Simulation summary

InGaS2 [P-6m2] (uniaxial strain ∥ [1-100]: -1.5%) was studied in PBE+D3(BJ), where its hole effective mass (harmonic mean over directions) equals 0.366 mₑ, its ΔE vs. the undeformed cell equals 1.477 meV per atom and its uniaxial stress (+ tensile, − compressive) equals -1.210 GPa.

A sheet of TiBr2 (-1.2% uniaxial strain along a shortest lattice vector) was studied in r²SCAN, where its hole effective mass (harmonic mean over directions) equals 2.103 mₑ, its ΔE vs. the undeformed cell equals 1.368 meV per atom and its σ_2D (uniaxial, tensile positive) equals -0.920 N/m.

Within PBE, BaAlSiH [P3m1] (+0.5% (0001) biaxial strain) (remark: doubtful) is found to have a hole effective mass (harmonic mean over directions) of 0.709 mₑ.

Within r²SCAN, Hf2Zr2S3Se5 [P3m1] (+2% biaxial strain in the (0001) plane) is found to have a hole effective mass (harmonic mean over directions) of 0.536 mₑ.